DFT results

| crystal | symmetry | case | method | remark | result |
|---|---|---|---|---|---|
| ZnCuAs | P6₃mc | (112̄0) face, film thickness 4.1 Å | HSE06 | - | ionisation energy 6.19 eV |
| Mg2GeO4 | Imma | Bi substituting for Ge, 12.5% Bi | DD-RSH-CAM | - | computed energy gap between occupied and unoccupied states 2.763 eV; net spin magnetization integrated over the cell 1 μ_B; largest local spin magnetic moment μ_spin 0.225 μ_B |
| AuY₂Mg | P4/mmm | (110) face, film thickness 5.2 Å | mBEEF | - | computed bandgap 0.00 eV |
| SnHf₄S₃Se₇ | P3m1 | - | rVV10 | - | bulk modulus B_0 36 GPa |
| wolframite-type NbScO₄ | P2/c | As atom occupying a Sc lattice site, 1 out of 4 | r2SCAN | - | substitution energy 7.85 eV |
| Hf₃Co₂Si₄ | C2/m | neutral Co vacancy defect, pure-element reservoirs, 27-atom supercell | r2SCAN | - | energy of formation 1.27 eV |
| cubic pyrochlore Ta₂Ca₂O₇ | - | P atom occupying an O lattice site (next to 2 Ta), 1 out of 28 | r2SCAN | - | substitution energy 8.39 eV |
| Mo₄SSe₆Te | P3m1 | neutral interstitial Se, pure-element reservoirs, 48-atom supercell | optB88-vdW | doubtful: it includes the strain energy of another functional's geometry | energy of formation 2.98 eV |
| Al₃AuRh₂Zr₃ | P6̄2m | - | MS-B86bl | - | near-Fermi-level density of states (DOS, window half-width ≈ 0.2 eV) 0.364 states/eV per atom |
| Sn₂CaSrTe₄ | P2/m | Ge atom occupying a Sn lattice site (site 1 of 2), 1 out of 8 | HSE06 | doubtful: it includes the strain energy of another functional's geometry | substitution energy 0.78 eV |
| L21 AlCo₂Ti | - | Pt atom occupying a Ti lattice site, 1 out of 8 | PBEsol+DMFT | - | maximum PM-phase persistent d-shell moment 0.416 μ_B; max. instantaneous d moment 1.584 μ_B |
| Zr3Sn | - | (001) film, about 10 Å thick, with Al for the outermost Sn | MGGAC | - | near-Fermi-level density of states (DOS, window half-width ≈ 0.2 eV) 1.064 states/eV per atom |